First-principles data

When a slab model of the tetragonal Hf0.5Zr0.5O2 (101) surface (P42/nmc, free-standing, 6 cation layers) (Miller indices referred to a 3.6 × 3.6 × 5.2 Å cell, Hf and Zr alternating plane by plane, unpassivated, 1 Zn on Hf sites and 1 O vacancy per 45 Å² surface cell, dopants in the central layers) is calculated with LDA on r2SCAN+rVV10 geometries (remark: not checked against measurements; the doped film is only metastable; includes a rearrangement of a face), the dissolution energy of wurtzite ZnO in the host, releasing monoclinic HfO2 is 1.663 eV per Zn and the absolute difference in vacuum-level step between the doped and undoped films is 0.21 eV.
When a (100)-oriented freestanding β-Ga2O3 (C2/m) film 6 cation layers thick (12.2 × 3.0 × 5.8 Å indexing cell, p(2×1), bare, 2 Zn_Ga with 1 V_O per 35 Å² cell, dopants in the sub-surface cation layer) is calculated with PBEsol on r2SCAN+rVV10 geometries (remark: not checked against measurements), the solution energy (taking up wurtzite ZnO and giving off β-Ga2O3) is 0.754 eV per Zn and the doping-induced change in the vacuum level difference (dopant-side surface minus opposite surface) is -0.08 eV.